Simulation summary

| Crystal | Theory | Remark | Result |
|---|---|---|---|
| CuGaS2, doped with 10^18 cm⁻³ Zn, grown at 400 °C with anion share 1 and copper share 1 | VASP (PBEsol) | - | acceptor binding energy 0.0851 eV; supersaturation of the dopant -0.360 eV |
| solid solution of 5 mol% SnO₂ in GeO₂, In-doped at a level of 10^19.2 cm⁻³, grown under hydrogen (10^−1 bar, 800 °C, anion share 1) and thermally annealed at 750 °C | VASP (PBEsol with hybrid band edges) | hydrogen from H2 or its compound with the anion, whichever gives it the lower chemical potential | acceptor binding energy 0.118 eV |
| GaAs containing 10^20.58 Be atoms/cm³, grown at 900 °C and anion richness 0.6 (0 = anion-poor, 1 = anion-rich) | HSE (33% exact exchange) with PBEsol spin-orbit shift | - | acceptor binding energy 0.0205 eV |
| ZnO doped to 10^19.5 cm⁻³ with lithium, grown at 1300 °C in 10^0 bar of hydrogen with the anion chemical potential a fraction 1 of the way from the anion-poor to the anion-rich limit, and subsequently annealed at 1100 °C | HSE (33% exact exchange) with charged-cell correction | hydrogen from H2 or its compound with the anion, whichever gives it the lower chemical potential | acceptor binding energy 0.499 eV |
| GaN containing 10^17.7 Mg atoms/cm³, grown at 1400 °C and anion richness 1 (0 = anion-poor, 1 = anion-rich) | VASP (PBEsol with hybrid band edges) | - | acceptor binding energy 0.529 eV |
| SnS containing 10^18.9 K atoms/cm³, grown at 500 °C and anion richness 1 (0 = anion-poor, 1 = anion-rich) | HSE (33% exact exchange) | - | acceptor binding energy 0.00140 eV |
| Cu₂O doped to 10^19.8 cm⁻³ with sodium, grown at 1100 °C in 10^−2 bar of hydrogen with the anion chemical potential a fraction 1 of the way from the anion-poor to the anion-rich limit, and subsequently annealed at 650 °C | HSE06 with PBEsol spin-orbit and vibrational shifts | hydrogen from H2 or its compound with the anion, whichever gives it the lower chemical potential | acceptor binding energy 0.145 eV |
| solid solution of 2 mol% GaN in AlN, Mg-doped at a level of 10^15 cm⁻³, grown under hydrogen (10^0 bar, 1275 °C, anion share 1) and thermally annealed at 1275 °C | HSE (33% exact exchange) | hydrogen from H2 or its compound with the anion, whichever gives it the lower chemical potential | acceptor binding energy 0.900 eV |
| GaSb, doped with 10^20.15 cm⁻³ Zn, grown at 700 °C with anion share 0.75 | HSE (33% exact exchange) with PBEsol spin-orbit shift | - | acceptor binding energy 0.0106 eV |
| CuInSe₂–30% CuGaSe₂ solid solution with 10^19 cm⁻³ Li doping, grown at 580 °C (Cu share 0.75, anion share 0.9) | Our DFT code (r²SCAN) | - | acceptor binding energy 0.0393 eV; log₁₀ of the concentration of compensating charges in cm⁻³ 17.82; supersaturation of the dopant -0.460 eV |
| WSe₂–MoSe₂ alloy (40% MoSe₂) doped with Nb to 10^20.6 cm⁻³ and grown at 1100 °C at anion share 0.65 | HSE06 with charged-cell correction | - | acceptor binding energy 0.144 eV |
| WSe₂ doped to 10^20 cm⁻³ with niobium, grown at 675 °C in 10^−0.5 bar of hydrogen with the anion chemical potential a fraction 0.6 of the way from the anion-poor to the anion-rich limit, and subsequently annealed at 650 °C | HSE06 with charged-cell correction | - | acceptor binding energy 0.139 eV |
| solid solution of 10% Ge in Si grown at 700 °C and containing 10^20.1 Ga dopant atoms per cm³ | HSE (25% exact exchange in Si, 33% in Ge) | - | acceptor binding energy 0.0472 eV |
| MoTe₂ containing 10^16.48 Zr atoms/cm³, grown at 800 °C and anion richness 0.35 (0 = anion-poor, 1 = anion-rich) | HSE06 with PBEsol spin-orbit shift | - | acceptor binding energy 0.131 eV |
| solid solution of 25 mol% AlAs in GaAs, Be-doped at a level of 10^18.6 cm⁻³, grown under hydrogen (10^−1 bar, 850 °C, anion share 0.65) and thermally annealed at 400 °C | HSE (33% exact exchange) with Kumagai-Oba correction | - | acceptor binding energy 0.0308 eV |
| WS₂ containing 10^20.55 Nb atoms/cm³, grown at 900 °C and anion richness 0.8 (0 = anion-poor, 1 = anion-rich) | HSE06 with charged-cell correction | - | acceptor binding energy 0.177 eV |
| Ge:Ga ([Ga] = 10^20.33 cm⁻³) grown at 900 °C | HSE (25% exact exchange in Si, 33% in Ge) | - | acceptor binding energy 0.00983 eV |
| 4H polytype of SiC containing 10^20.5 Al dopant atoms/cm³ after growth at 2200 °C in a 10^−1 bar hydrogen ambient with anion share 0.9 | HSE06 with charged-cell correction | hydrogen from H2 or its compound with the anion, whichever gives it the lower chemical potential | acceptor binding energy 0.213 eV |
| CdTe containing 10^16.9 Li atoms/cm³, grown at 650 °C and anion richness 1 (0 = anion-poor, 1 = anion-rich) | HSE (33% exact exchange) with PBEsol spin-orbit shift | - | acceptor binding energy 0.0498 eV |
| beryllium-doped c-BN with a doping level of 10^19.78 cm⁻³, grown in 10^−1 bar of hydrogen at 900 °C (anion share 0.5) and post-annealed at 700 °C | VASP (PBEsol) | hydrogen from H2 or its compound with the anion, whichever gives it the lower chemical potential | acceptor binding energy 0.174 eV |
| aluminum-doped GeO₂ with a dopant concentration of 10^16.3 cm⁻³, grown at 1300 °C with anion share 1 and a hydrogen partial pressure of 10^0 bar | VASP (PBEsol) | hydrogen from H2 or its compound with the anion, whichever gives it the lower chemical potential | acceptor binding energy 0.112 eV |
| GaAs–AlAs alloy (45% AlAs) doped with Be to 10^19 cm⁻³ and grown at 900 °C at anion share 0.65 | HSE (33% exact exchange) with Kumagai-Oba correction | - | acceptor binding energy 0.0390 eV |
| solid solution of 24 mol% GaAs in GaP, Be-doped at a level of 10^17.25 cm⁻³, grown under hydrogen (10^−1 bar, 800 °C, anion share 0.4) and thermally annealed at 550 °C | HSE (33% exact exchange) with charged-cell correction | - | acceptor binding energy 0.0347 eV |
| ZnTe, doped with 10^20.4 cm⁻³ Li and 10^20.2 cm⁻³ Al, grown at 1000 °C with anion share 0.95 | HSE (33% exact exchange) with Kumagai-Oba correction | - | acceptor binding energy 0.0447 eV |
| Ge:Al ([Al] = 10^20.2 cm⁻³) grown at 720 °C | HSE (25% exact exchange in Si, 33% in Ge) | - | acceptor binding energy 0.00736 eV |
| CuGaSe₂ doped to 10^20.2 cm⁻³ with cadmium, grown at 950 °C in 10^0 bar of hydrogen with anion and copper shares of 1 and 1 respectively, and subsequently annealed at 600 °C | Our DFT code (r²SCAN) | - | acceptor binding energy 0.0408 eV |
| AlN–GaN alloy (6% GaN) doped with Mg to 10^16.2 cm⁻³ and grown at 950 °C at anion share 1 | VASP (PBEsol with hybrid band edges) | - | acceptor binding energy 1.18 eV |
| GaAs containing 10^18.94 Zn atoms/cm³, grown at 600 °C and anion richness 0.55 (0 = anion-poor, 1 = anion-rich) | HSE (33% exact exchange) with PBEsol spin-orbit shift | - | acceptor binding energy 0.0236 eV |
| solid solution of 10 mol% WS₂ in MoS₂, Ta-doped at a level of 10^20.7 cm⁻³, grown under hydrogen (10^−2 bar, 1100 °C, anion share 0.75) and thermally annealed at 500 °C | HSE06 with charged-cell correction | hydrogen from H2 or its compound with the anion, whichever gives it the lower chemical potential | acceptor binding energy 0.176 eV |
| BAs containing 10^18.72 Be atoms/cm³, grown at 900 °C and anion richness 0.33 (0 = anion-poor, 1 = anion-rich) | HSE (25% exact exchange, 33% in cubic BN) | - | acceptor binding energy 0.0488 eV |
| InP containing 10^18.3 Mg atoms/cm³, grown at 1000 °C and anion richness 0.6 (0 = anion-poor, 1 = anion-rich) | HSE (33% exact exchange) with charged-cell correction | - | acceptor binding energy 0.0331 eV |
| ZnSe with 25% MgSe, doped with 10^17.3 cm⁻³ Li, grown at 1000 °C with anion share 0.8 | VASP (PBEsol with hybrid band edges) | - | acceptor binding energy 0.155 eV; supersaturation of the dopant -0.792 eV |